DFT results

NaAg3SnSe4 [P-43m]; r²SCAN; birefringence (extraordinary less ordinary index): 0.000
GaPSZn [R3m]; GGA-PBEsol; birefringence (extraordinary less ordinary index): -0.060